Calculations on a neutral arsenic-site vacancy in 12442-type Fe4Ca2KAs4F2 (Wyckoff 4e, x = 0, y = 0, z = 0.43, arsenic-rich growth conditions) with r2SCAN (remark: Another defect let the crystal relax to a form that is 2 meV per atom lower, so the crystal may be unstable, though in a metal so small a gain may come from the sampling of k-points) yield a formation energy of 2.59 eV. Calculations on a neutral yttrium-site vacancy in RuY3 [Pnma] (lattice site 8d, (x, y, z) = (0.17, 0.07, 0.67), μ_Y at the Y-rich limit) with r2SCAN yield a formation energy of 2.32 eV. With r2SCAN+rVV10, we obtain for a neutral tellurium-site vacancy in WTe2 [Pmn2_1] (lattice site 2a (0 0.66 0.09), μ_Te at the Te-rich limit) a formation energy of 2.28 eV. Calculations on a neutral iron-site vacancy in CoFe7 [Im-3m] (Wyckoff position 6b (0, 0.5, 0.5), in the Fe-rich limit) with r2SCAN yield a formation energy of 1.86 eV. Calculations on a neutral S vacancy in WMo3S8 [P-6m2] (site 2h at 1/3 2/3 0.44, S-rich) with r2SCAN+rVV10 yield a formation energy of 3.11 eV. With r2SCAN, we obtain for a neutral carbon-site vacancy in InTi2C MAX phase (C-rich conditions) a formation energy of 3.67 eV. With r2SCAN+rVV10, we obtain for a neutral Se vacancy in Sb4Se3S3 [Pmc21] (site 2a at 0 0.38 0.53, Se-rich) a formation energy of 1.62 eV. Calculations on a neutral tin-site vacancy in Sn7Ir3 [Im-3m] (16f site at (0.16, 0.16, 0.16), Sn-rich conditions) with r2SCAN yield a formation energy of 0.60 eV. With r2SCAN, we obtain for a neutral samarium-site vacancy in InCo2Sm [Pmma] (Sm-rich conditions) a formation energy of 2.53 eV. With r2SCAN, we obtain for a neutral nickel-site vacancy in Ni4PrB [P6/mmm] (Wyckoff 2c, x = 1/3, y = 2/3, z = 0, Ni-rich growth) a formation energy of 0.96 eV. Calculations on a neutral tin-site vacancy in Sn2Rh [Cmce] (8f site at (0, 0.16, 0.66), Sn-rich conditions) with r2SCAN yield a formation energy of 2.04 eV. Calculations on a neutral manganese-site vacancy in joegoldsteinite (Cr2MnS4) (Mn-rich conditions) with r2SCAN yield a formation energy of 3.65 eV.